rev-vdW-DF2 gives the reaction CH3CCHC(CH2)O* → CH2CCHC(CH2)O* + H* on Mo(110) (remark: not checked against measurements) a Δ_rE for separately adsorbed species of -0.17 eV.

HSE06-D3//r2SCAN+rVV10 predicts that tricarbonyl(2,3-dimethylbutadiene)ruthenium adsorbed on hydroxylated monoclinic HfO2(-111), with 2.3 terminal OH and 2.3 bridging OH per nm² (coverage 0.76 × 10¹⁴ cm⁻², molecular state) (remark: not checked against measurements) has an energy of adsorption, negative when adsorption is favorable of -1.12 eV.

ωB97M-V//ωB97X-D3(BJ) gives gaseous IrOCl2 (name: dichlorooxoiridium) (remark: not checked against measurements; unsure, as CCSD(T) disagrees) a vertical ionization potential of 10.02 eV.

RPBE gives Pd_6 adsorbed on the (2×2) O(hcp)/Ru(0001) surface at 0.25 ML O coverage (lowest-energy structure found, unreacted with the surface) (remark: the same calculation in r2SCAN+rVV10 missed its lab check; a larger cell may hold a lower, longer shape; rests on an intact structure that is metastable against reacting with the surface; this method wrongly makes the bulk metal magnetic) an excess energy per atom relative to the bulk metal of 0.40 eV.

HSE06-D3(BJ)//r2SCAN+rVV10 predicts that the etch step (*Si)GeH3 → *SiH + GeH2(g) (GeH2 leaving; once the site has reacted with 2 H2) on hydrogen-passivated Si0.5Ge0.5(100)-2×1 surface with a single H bonded to every dimer atom (Ge–H = 1.53/1.53/1.54 Å and Ge–Si = 2.39 Å at the reacting Ge before scission of its 1.53 and 2.39 Å bonds, 1.22 nm² supercell) (remark: its k-points omit Γ, so the gap may be too wide; one random arrangement of the alloy; the saddle covers only part of the step) has a computed gap between the highest occupied and lowest unoccupied levels of the thin slab at the TS, including surface states of 2.17 eV.

r2SCAN molecular dynamics predicts that one impact of a neutral 14.3 eV Xe atom on bare Pt(111) surface (incidence angle 45° from the surface normal, impact parameters 0.97 and 1.34 Å to two top-layer Pt atoms, slab at 0 K) (remark: one trajectory, not a mean) has a maximum depth d_max of Xe below the topmost host atom (negative above it) of -1.56 Å, a distance of closest approach between the projectile and any Pt atom of 2.00 Å and a max. recoil KE of any Pt slab atom of 4.48 eV.

r2SCAN-D4//ωB97X-D3(BJ) predicts that gaseous FeOF⁺ (quintet, cation of: fluorooxoiron) (remark: a ground state's spin is unsure) has an electronic energy difference E(septet) − E(quintet) of 0.65 eV.

DFT-PBEsol predicts that wurtzite GaN with In on 16.7% of the cation sites ((0001) film at -3% biaxial strain, one quasi-random Ga40In8N48 cell, single domain) (remark: not checked against measurements) has a piezoelectric constant e33 of 0.51 C m⁻², a piezoelectric constant e31 of -0.75 C m⁻², a piezoelectric constant e15 of -0.48 C m⁻² and an e31,f of -0.89 C m⁻².

PBEsol on HSE06 geometries gives the model's 7 O atoms bonded to two In, one Ga and one Zn in the amorphous InGaZnO4 in a stack of amorphous Al2O3 on amorphous InGaZnO4 (remark: atoms' shifts narrowly missed their lab check; one small model of the interface) an avg. initial-state O 1s CLS vs. mean BE in the a-InGaZnO4 interior of 0.10 eV, a min. initial-state O 1s CLS (vs. a-InGaZnO4 interior average) of -0.30 eV and a highest initial-state O 1s binding energy shift with respect to the average inside the a-InGaZnO4 of 0.53 eV.

r2SCAN-D4//ωB97X-D3(BJ) predicts that gaseous BCl2(OtBu) (name: (tert-butoxy)dichloroborane) (remark: not checked against measurements; the ion is at best metastable) has an anion vertical detachment energy of 1.44 eV.

LAK on r2SCAN geometries predicts that an O atom (bonded to 2 Ga and 1 Zn at 1.82 to 2.00 Å) in amorphous ternary oxide containing gallium and zinc in a mole ratio of 1 to 1 (defect-free, melt-quenched sample 2) (remark: such values missed their lab check; a learned potential made the glass) has a C_Q(¹⁷O) of 4.42 MHz.

PBEsol on rescaled r2SCAN geometries predicts that a free-standing 0.64 nm thick (001) film of TiSi2 (space group Fddd) (with a the shortest axis and c the longest, 3 atomic layers, with 5.1 O atoms/nm² adsorbed in an ordered layer on the top face, 300 K, current along [100]) (remark: not checked against measurements) has a width-normalized ballistic conductance of 2.79 G₀/nm, a ballistic conductance per unit area of 0.339 ×10¹⁵ S/m², a specific ballistic conductance (G/A) divided by its bulk value of 0.504, an electrical conductivity normalized to the bulk value for the same constant relaxation time of 0.224 and a ballistic conductance ratio G/G_clean (same crystallographic direction) of 0.545.

optB88-vdW//r2SCAN+rVV10 gives (dimethylamino)trimethylsilane adsorbed on β-Si3N4(0001) terminated with 6.0 Cl/nm² and 6.0 NH/nm² (1.50 nm² supercell) (remark: not checked against measurements) a molecular ΔE_ads (negative for binding) of -0.57 eV.

ωB97M-V//r2SCAN+rVV10 gives the reaction H2(g) + Cl* → H* + HCl(g) (exchange with a surface group; the two bonds swap partners) at a surface Si atom on otherwise H-covered 4H-SiC(0001) (a neighbouring Si bears H, 0.98 nm² cell) (remark: not checked against measurements) an adsorption energy of the reactant before it reacts (negative values mean binding) of -0.04 eV, a reaction energy with both reactants and products at infinite separation of 1.00 eV, an energy of the adsorbed products relative to the separated reactants, before desorption of 0.88 eV and a desorption energy of the gas-phase product of 0.12 eV.

ωB97M-V//PBE0-D3(BJ) gives the gas-phase reaction Zn(C2H5)I → ZnHI + C2H4 (remark: not checked against measurements) an enthalpy of reaction at 298 K of 104.6 kJ/mol.

DFT-r2SCAN predicts that a Ga atom (bonded to 4 O at 1.80 to 1.93 Å) in reduced-density amorphous InGaZnO4 (ρ = 4.75 g cm⁻³) (defect-free, melt-quenched sample 2) (remark: such values missed their lab check; a learned potential made the glass) has a ⁷¹Ga C_Q of 24.6 MHz and an EFG tensor asymmetry of 0.67.

r2SCAN+rVV10 gives a C atom (in C10H18HfNO; bonded to 3 H and N; one of 2 alike) of the adsorbed product of the step O-Hf(C5H5)(NMe2)2* + iPrOH → O-Hf(C5H5)(NMe2)(OiPr)* + HNMe2 (earlier: HfCp(NMe2)3 binds at O-H and loses NMe2 as HNMe2) on silanol-terminated SiO2 (α-cristobalite, (101) face) with 4.9 single ≡Si–OH sites per nm² (adsorbate coverage of 0.61 per nm²) (remark: the product may have lower forms) a shortest C–H bond length of 1.09 Å, a longest C–H bond of 1.10 Å, a C–N bond length of 1.45 Å and a height along the surface normal, measured from the adsorbate-free slab's topmost heavy atom of 1.7 Å.

optB88-vdW//rev-vdW-DF2 predicts that the elementary step MoO2Cl2* + * → MoO2Cl* + Cl* on Mo5Si3(110) with Si termination (remark: this method puts whole depositions too far uphill) has a Δ_rE for separately adsorbed species of -0.82 eV.

DFT-r2SCAN predicts that Mg impurity in the Σ5 (001) twist GB of fcc Rh (solute at its minimum-energy site, area per solute 0.72 nm²) has a solute-to-nearest-Rh distance for the Mg solute of 2.77 Å, a Bader charge on the Mg solute atom of 1.61 e and an atomic volume of the Mg solute (Voronoi) of 15.7 Å³.

r2SCAN+rVV10 predicts that HfO2 in the monoclinic P21/c phase, Gd substituting on 6.25% of cation sites and F on 3.12% of anion sites (σ = 0, single SQS configuration, Hf30Gd2O62F2) (remark: not checked against measurements) has a mean high-frequency relative permittivity of 4.49.

DFT-r2SCAN gives polar orthorhombic (Pca21) ZrO2 with Ta on 3.12% of the cation sites and N on 1.56% of the anion sites (stress-free, one quasi-random Zr31TaO63N cell, lowest unconstrained path found for polarization reversal in 32 formula units) (remark: not checked against measurements; its saddle is one of uniform reversal) an energy barrier for polarization reversal of 40.2 meV per formula unit.

harmonic transition-state theory on optB88-vdW//rev-vdW-DF2 gives the reaction tmeda* → CH3N(CH3)CH2CHN(CH3)CH3* + H* on Si-terminated NiSi2(111) (tmeda: tetramethylethylenediamine) (remark: the same calculation in rev-vdW-DF2 missed its lab check on barriers; the barrier may be too low, as DFT didn't follow the whole path) a log10 of the forward rate constant in s⁻¹ at 200 °C of 0.1, a log10 of the forward rate constant in s⁻¹ at 300 °C of 2.7, a log10 of the forward rate constant in s⁻¹ at 400 °C of 4.6, a log10(k_rev/s⁻¹) at 300 °C, per site at unit coverages of 2.7 and a log₁₀ of the surface reaction probability per collision from the gas phase at 300 °C of -3.4.

rev-vdW-DF2 gives the band of the S-H stretch of SH2 bonded to Zn (the 5th highest in wavenumber of 6 such; one mode per cell) on zinc-blende ZnS(110) with 1 ML of H2S (one per surface Zn), one-third dissociated into SH and H (cell area 1.2 nm²) (remark: not checked against measurements) a surface-normal component of the infrared intensity per cell of 35 km/mol.

rev-vdW-DF2 predicts that a single Si-for-Ir substitution in the uppermost atomic plane of Ir(111) has a height of Si relative to the top atomic plane of the clean surface of -0.07 Å, a deviation of the silicon atom from the regular lattice position of 0.07 Å, a nearest-neighbor Si–Ir distance of 2.62 Å, an AIM atomic charge q_Si of 0.65 e and a maximum atomic displacement d_max in the host of 0.03 Å.

DFT-r2SCAN gives polar orthorhombic (Pca21) Hf0.5Zr0.5O2 with Be on 3.12% of the cation sites and compensating vacancies on 1.56% of the O sites ((111) film at 0% biaxial strain, one quasi-random Zr16Hf15BeO63 cell) (remark: not checked against measurements) a mean strain-clamped static permittivity, electronic plus ionic of 23.3, an ε_zz^S (static, z along the film normal) of 23.9, a mean high-frequency relative permittivity of 4.78, a static dielectric constant for E ∥ a (long axis), clamped cell of 19.9, a static dielectric tensor component ε_22 at constant strain of 25.2 and a static k value along the polar c axis at fixed strain of 24.9.

optB86b-vdW on r2SCAN geometries gives Zn at the Al position (ZnAl) in RuAl (space group Pm-3m, #221) (remark: not checked against measurements) a dissolution energy of Zn with elemental bulk Zn and Al as reference states of 1.63 eV.

ωB97M-V/C-PCM//B3LYP-D4 gives the aqueous oxidation of the Ge-H bond of GeH2(GeH3)-H (a cluster model of germanium) by HO2⁻ (3 further explicit waters, etchant at 1 mol/L, one-step oxidation) (remark: this method missed its lab check) a ΔG_RC relative to isolated reactants (T = 25 °C) of 29.4 kJ/mol and a Gibbs energy ΔG of the post-reactive complex relative to the reactants at infinite separation (25 °C) of -333.8 kJ/mol.

transition-state theory with Eckart tunneling on ωB97M-V//ωB97X-D3(BJ) gives the gas-phase reaction Al(CH3CH(CH3)O)(CH3)2 + cyclo[OSiH2OSiH2OSiH2] → Al(OSiH2OSiH2OSiH2CH3)(CH3CH(CH3)O)(CH3) (second reactant: a molecular model of a siloxane ring of three Si; surface modeled: silica) (remark: not checked against measurements) a log10(k_∞/cm³ molecule⁻¹ s⁻¹) at 100 °C of -21.2, a log10(k_∞/cm³ molecule⁻¹ s⁻¹) at 200 °C of -20.2, a log10(k_∞/cm³ molecule⁻¹ s⁻¹) at 300 °C of -19.6 and a log10(k_∞/cm³ molecule⁻¹ s⁻¹) at 400 °C of -19.0.

HISS gives an O vacancy near the interface of HfO2/SiO2 on Si(001) (0.9 Å into the amorphous SiO2 from interface 4, the lower (001) face of Si against SiO2, at a site bonded to 2 Si) (remark: one site in one model; a metastable level in HSE06; not converged with the cell's size; the same calculation in HSE06 missed its lab check) a +2/+1 trap level above the silicon valence band edge of 0.37 eV.

r2SCAN+rVV10 gives one NH3 molecule on free-standing monolayer h-BN with a ten-atom hole (two fused rings) whose 8 rim atoms each carry one H (defect relaxes to a structure with nonequivalent sides, one referred to as upper, at the TS for threading through) (remark: a lower path may be missing) a ν_harm of the permeant's 7th highest vibration with the membrane immobilised of 272 cm-1, a ν_harm of the permeant's 8th highest vibration with the membrane immobilised of 231 cm-1, a ν_harm of the permeant's 9th highest vibration with the membrane immobilised of 206 cm-1, a ν_harm of the permeant's 10th highest vibration with the membrane immobilised of 102 cm-1 and an imaginary vibrational frequency along the pathway with the membrane atoms frozen of 127 cm-1.

transition-state theory on ωB97M(2)//PBE0-D3(BJ) gives the gas-phase reaction Hf(NEtMe)4 + NH3 → Hf(NH2)(NEtMe)3 + HNEtMe (remark: not checked against measurements; the barrier from the reactants' complex may be much higher) a lg(k′/s⁻¹) at 200 °C and 100 Pa coreactant partial pressure, pseudo-first-order of 0.3, a lg(k′/s⁻¹) at 300 °C and 100 Pa coreactant partial pressure, pseudo-first-order of 0.6 and a lg(k′/s⁻¹) at 400 °C and 100 Pa coreactant partial pressure, pseudo-first-order of 0.9.

PBE0-D3(BJ)//ωB97X-D3(BJ) gives the gas-phase ion-pair formation e⁻ + NEtMe2 → NEtMe⁺ (rearranged) + CH3⁻ + e⁻ (parent molecule: ethyldimethylamine) (remark: not checked against measurements) a thermochemical threshold at 0 K of 8.46 eV.